armstrongite (CaZrSi6O15·2H2O) was studied in r²SCAN, where its field gradient Vzz (Ca) equals 2.17 ×10²¹ V/m², its field gradient's asymmetry (Ca) equals 0.32, its quadrupole coupling size (Ca) equals 2.14 MHz, its highest NQR line (Ca) equals 0.453 MHz, its field gradient Vzz (Zr) equals -8.80 ×10²¹ V/m² and its field gradient's asymmetry (Zr) equals 0.77.

Within r²SCAN, In2Ga2Ge [P4/mbm] is found to have a field gradient Vzz (In) of 5.43 ×10²¹ V/m², a field gradient's asymmetry (In) of 0.27, a quadrupole coupling size (In) of 101 MHz, a highest NQR line (In) of 16.8 MHz, a field gradient Vzz (Ga) of 3.76 ×10²¹ V/m² and a field gradient's asymmetry (Ga) of 0.75.

La8Ag2Al [C2/m] was studied in r²SCAN, where its field gradient Vzz (Ag) equals -6.92 ×10²¹ V/m², its field gradient's asymmetry (Ag) equals 0.79, its field gradient Vzz (Al) equals -1.43 ×10²¹ V/m², its field gradient's asymmetry (Al) equals 0.61, its quadrupole coupling size (Al) equals 5.08 MHz and its highest NQR line (Al) equals 1.43 MHz.

Within r²SCAN, LaNi2Ge [P63/mmc] is found to have a field gradient Vzz (La) of -13.7 ×10²¹ V/m², a field gradient's asymmetry (La) of 0.00, a quadrupole coupling size (La) of 68.2 MHz, a highest NQR line (La) of 14.6 MHz, a field gradient Vzz (Ni) of 4.55 ×10²¹ V/m² and a field gradient's asymmetry (Ni) of 0.00.

CsOsOBr4 [C2/m] was studied in r2SCAN+rVV10, where its field gradient Vzz (Cs) equals 9.47 ×10²¹ V/m², its field gradient's asymmetry (Cs) equals 0.87, its quadrupole coupling size (Cs) equals 0.786 MHz, its highest NQR line (Cs) equals 0.155 MHz, its field gradient Vzz (O) equals 5.32 ×10²¹ V/m² and its field gradient's asymmetry (O) equals 0.14.

C9H11AlO2S [P-1] was studied in r2SCAN+rVV10, where its field gradient Vzz (Al) equals -7.37 ×10²¹ V/m², its field gradient's asymmetry (Al) equals 0.51, its quadrupole coupling size (Al) equals 26.1 MHz, its highest NQR line (Al) equals 7.50 MHz, its field gradient Vzz (S) equals -20.6 ×10²¹ V/m² and its field gradient's asymmetry (S) equals 0.93.

Within r²SCAN, Mg4Rh7As6 [Im-3m] is found to have a field gradient Vzz (Mg) of 2.66 ×10²¹ V/m², a field gradient's asymmetry (Mg) of 0.00, a quadrupole coupling size (Mg) of 12.8 MHz, a highest NQR line (Mg) of 3.84 MHz, a field gradient Vzz (As) of -1.73 ×10²¹ V/m² and a field gradient's asymmetry (As) of 0.00.

Within r²SCAN, ScCo2Sn [P63/mmc] is found to have a field gradient Vzz (Sc) of 5.59 ×10²¹ V/m², a field gradient's asymmetry (Sc) of 0.10, a quadrupole coupling size (Sc) of 29.7 MHz, a highest NQR line (Sc) of 6.37 MHz, a field gradient Vzz (Co) of 1.57 ×10²¹ V/m² and a field gradient's asymmetry (Co) of 0.86.

Ti3Ta2NbC6 [C2/m] was studied in r²SCAN, where its field gradient Vzz (Ta) equals -2.38 ×10²¹ V/m², its field gradient's asymmetry (Ta) equals 0.03, its quadrupole coupling size (Ta) equals 183 MHz, its highest NQR line (Ta) equals 39.1 MHz, its field gradient Vzz (Nb) equals -0.77 ×10²¹ V/m² and its field gradient's asymmetry (Nb) equals 0.26.

KCuFeS2 [I-4m2] was studied in r²SCAN, where its field gradient Vzz (K) equals -0.48 ×10²¹ V/m², its field gradient's asymmetry (K) equals 0.26, its quadrupole coupling size (K) equals 0.693 MHz, its highest NQR line (K) equals 0.350 MHz, its field gradient Vzz (Cu) equals 1.72 ×10²¹ V/m² and its field gradient's asymmetry (Cu) equals 0.04.

Within r²SCAN, La4MgPd [F-43m] is found to have a field gradient Vzz (Mg) of 0.32 ×10²¹ V/m², a field gradient's asymmetry (Mg) of 0.00, a quadrupole coupling size (Mg) of 1.55 MHz, a highest NQR line (Mg) of 0.464 MHz, a field gradient Vzz (Pd) of 14.0 ×10²¹ V/m² and a field gradient's asymmetry (Pd) of 0.00.

Within r2SCAN+rVV10, Rb3NaCe3S8 [R-3m] is found to have a field gradient Vzz (Rb) of -5.04 ×10²¹ V/m², a field gradient's asymmetry (Rb) of 0.75, a quadrupole coupling size (Rb) of 16.3 MHz, a highest NQR line (Rb) of 8.87 MHz, a field gradient Vzz (Na) of 0.45 ×10²¹ V/m² and a field gradient's asymmetry (Na) of 0.00.

AgGa5Se4S4 [P-42m] was studied in r²SCAN, where its field gradient Vzz (Ag) equals -5.83 ×10²¹ V/m², its field gradient's asymmetry (Ag) equals 0.00, its field gradient Vzz (Se) equals -29.6 ×10²¹ V/m², its field gradient's asymmetry (Se) equals 0.39, its field gradient Vzz (S) equals -10.6 ×10²¹ V/m² and its field gradient's asymmetry (S) equals 0.07.

Within r²SCAN, YTiGe [P4/nmm] is found to have a field gradient Vzz (Ge) of 1.68 ×10²¹ V/m², a field gradient's asymmetry (Ge) of 0.00, a quadrupole coupling size (Ge) of 7.97 MHz and a highest NQR line (Ge) of 1.33 MHz.

Rb4YbI6 [R-3c] was studied in r2SCAN+rVV10, where its field gradient Vzz (Yb) equals -0.22 ×10²¹ V/m², its field gradient's asymmetry (Yb) equals 0.00, its field gradient Vzz (I) equals 6.79 ×10²¹ V/m², its field gradient's asymmetry (I) equals 0.55, its quadrupole coupling size (I) equals 113 MHz and its highest NQR line (I) equals 32.2 MHz.

Within r²SCAN, Ti2Te2S [P21/m] is found to have a field gradient Vzz (S) of 1.38 ×10²¹ V/m², a field gradient's asymmetry (S) of 0.15, a quadrupole coupling size (S) of 2.32 MHz and a highest NQR line (S) of 1.16 MHz.

C9H7NO [P21/c] was studied in r2SCAN+rVV10, where its field gradient Vzz (O) equals 13.3 ×10²¹ V/m², its field gradient's asymmetry (O) equals 0.30, its quadrupole coupling size (O) equals 8.25 MHz, its highest NQR line (O) equals 2.43 MHz, its field gradient Vzz (N) equals -5.98 ×10²¹ V/m² and its field gradient's asymmetry (N) equals 0.43.

Na3SbSe3 [P213] was studied in r2SCAN+rVV10, where its field gradient Vzz (Sb) equals -19.8 ×10²¹ V/m², its field gradient's asymmetry (Sb) equals 0.00, its quadrupole coupling size (Sb) equals 260 MHz, its highest NQR line (Sb) equals 77.9 MHz, its field gradient Vzz (Se) equals 30.4 ×10²¹ V/m² and its field gradient's asymmetry (Se) equals 0.12.

Within r²SCAN, Ca3YAs3 [P213] is found to have a field gradient Vzz (Y) of -0.86 ×10²¹ V/m², a field gradient's asymmetry (Y) of 0.00, a field gradient Vzz (As) of 5.95 ×10²¹ V/m², a field gradient's asymmetry (As) of 0.24, a quadrupole coupling size (As) of 44.8 MHz and a highest NQR line (As) of 22.6 MHz.

Within r²SCAN, BaPdIn [P213] is found to have a field gradient Vzz (Ba) of 0.26 ×10²¹ V/m², a field gradient's asymmetry (Ba) of 0.00, a quadrupole coupling size (Ba) of 1.47 MHz, a highest NQR line (Ba) of 0.737 MHz, a field gradient Vzz (Pd) of 9.61 ×10²¹ V/m² and a field gradient's asymmetry (Pd) of 0.00.

La2Au4Zn3Ga [P-4m2] was studied in r²SCAN, where its field gradient Vzz (La) equals 3.16 ×10²¹ V/m², its field gradient's asymmetry (La) equals 0.58, its quadrupole coupling size (La) equals 15.7 MHz, its highest NQR line (La) equals 3.25 MHz, its field gradient Vzz (Ga) equals -1.94 ×10²¹ V/m² and its field gradient's asymmetry (Ga) equals 0.00.

Mg5AgIn2Ga2 [P4/mbm] was studied in r²SCAN, where its field gradient Vzz (Ag) equals -3.60 ×10²¹ V/m², its field gradient's asymmetry (Ag) equals 0.00, its field gradient Vzz (In) equals -4.42 ×10²¹ V/m², its field gradient's asymmetry (In) equals 0.12, its quadrupole coupling size (In) equals 82.5 MHz and its highest NQR line (In) equals 13.7 MHz.

Sr2BN2H [Pnma] was studied in r²SCAN, where its field gradient Vzz (B) equals -3.45 ×10²¹ V/m², its field gradient's asymmetry (B) equals 0.01, its quadrupole coupling size (B) equals 3.38 MHz, its highest NQR line (B) equals 1.69 MHz, its field gradient Vzz (H) equals 0.055 ×10²¹ V/m² and its field gradient's asymmetry (H) equals 0.77.

Ru4Al3P [Pmmm] was studied in r²SCAN, where its field gradient Vzz (P) equals -3.08 ×10²¹ V/m² and its field gradient's asymmetry (P) equals 0.76.

Pb3TcO6 [Cmc21] was studied in r2SCAN+rVV10, where its field gradient Vzz (Tc) equals 10.3 ×10²¹ V/m², its field gradient's asymmetry (Tc) equals 0.02, its quadrupole coupling size (Tc) equals 32.1 MHz and its highest NQR line (Tc) equals 5.35 MHz.

Within r2SCAN+rVV10, PbIn2Br6 [R3] is found to have a field gradient Vzz (Pb) of -4.30 ×10²¹ V/m² and a field gradient's asymmetry (Pb) of 0.00.

RuGa3 [P42/mnm] was studied in r²SCAN, where its field gradient Vzz (Ru) equals 1.73 ×10²¹ V/m², its field gradient's asymmetry (Ru) equals 0.42, its quadrupole coupling size (Ru) equals 19.2 MHz and its highest NQR line (Ru) equals 5.59 MHz.

GeSeS [P21/c] was studied in r2SCAN+rVV10, where its field gradient Vzz (S) equals -17.5 ×10²¹ V/m², its field gradient's asymmetry (S) equals 0.56, its quadrupole coupling size (S) equals 29.4 MHz and its highest NQR line (S) equals 15.4 MHz.

Hf3RhIrCuAl3 [P-6] was studied in r²SCAN, where its field gradient Vzz (Cu) equals 4.13 ×10²¹ V/m², its field gradient's asymmetry (Cu) equals 0.00, its quadrupole coupling size (Cu) equals 22.0 MHz, its highest NQR line (Cu) equals 11.0 MHz, its field gradient Vzz (Al) equals 1.67 ×10²¹ V/m² and its field gradient's asymmetry (Al) equals 0.92.

Within r2SCAN+rVV10, Cs2NaLi2I5 [C2/m] is found to have a field gradient Vzz (Cs) of -2.66 ×10²¹ V/m², a field gradient's asymmetry (Cs) of 0.91, a quadrupole coupling size (Cs) of 0.220 MHz, a highest NQR line (Cs) of 0.043 MHz, a field gradient Vzz (Na) of -0.105 ×10²¹ V/m² and a field gradient's asymmetry (Na) of 0.91.

Within r²SCAN, TaNbB [Cmcm] is found to have a field gradient Vzz (Ta) of -5.19 ×10²¹ V/m², a field gradient's asymmetry (Ta) of 0.16, a quadrupole coupling size (Ta) of 398 MHz, a highest NQR line (Ta) of 85.1 MHz, a field gradient Vzz (Nb) of 2.85 ×10²¹ V/m² and a field gradient's asymmetry (Nb) of 0.01.

TiRhSi [P-62m] was studied in r²SCAN, where its field gradient Vzz (Ti) equals 0.46 ×10²¹ V/m², its field gradient's asymmetry (Ti) equals 0.05, its quadrupole coupling size (Ti) equals 2.76 MHz, its highest NQR line (Ti) equals 0.592 MHz, its field gradient Vzz (Rh) equals -1.33 ×10²¹ V/m² and its field gradient's asymmetry (Rh) equals 0.39.